DFT results

Crystal & Space group & Method & Remark & Fermi surface area (both spin channels included) [Å⁻²] & v$_F$ (Fermi-surface average) [×10⁵ m/s] & g(E$_F$), electronic density of states per atom at the Fermi level [states/(eV atom)] \\
\hline
CrB-type calcium monosilicide & Cmcm & TASK & not checked against measurements & 7.91 & 5.00 & 0.272 \\